Computed values

We ran TM on MgCN2 [#166] (uniaxial strain ε = -2% along [0001]) and found that its hole mass (harmonic mean over directions) is 1.146 m_e, its energy relative to the unstrained cell is 5.061 meV/atom and its uniaxial stress, positive in tension is -7.318 GPa. When BaSrAl2F10 [#5] is calculated with DFT (r2SCAN), the volume is 15.4 Å³ per atom. When NiFe2TiO6 [R3] is calculated with PET-OMat-S (machine-learned potential), the elastic constant C44 is 80.04 GPa, the Poisson's ratio (Hill average) is 0.304, the longitudinal speed of sound in a polycrystal is 7.649 km/s, the transverse speed of sound in a polycrystal is 4.055 km/s and the elastic Debye temperature is 616.8 K. We ran DFT (PBEsol) on MoCr4Al [#216] (uniaxial strain ε = -0.75% along [110]) and found that its theoretical band gap is 0.00 eV.